compound & case & theory & remark & transition-state energy (relative to the separated reactants) [eV] & activation barrier (from the adsorbed state) [eV] \\
\hline
methylated a-SiO2 representing SiOCH, with surface densities of 2.8 nm⁻² for Si-CH3 and 1.4 nm⁻² for OH & reaction [CHO2]* + Ru(EtCp)2 → EtCp* + [CHO2]Ru(EtCp) (Ru(EtCp)2 = bis(ethylcyclopentadienyl)ruthenium) at a full inhibitor layer of HCOOH (bound by HCOOH + OH* → CHO2* + H2O; 1.4 per nm²), cell footprint 1.45 nm² & HSE06-D3(BJ)//r2SCAN+rVV10 & not checked against measurements; from a constrained structure, not a true saddle; one patch of a glass that a learned potential made; the slab may have a lower form & 2.90 & 3.68 \\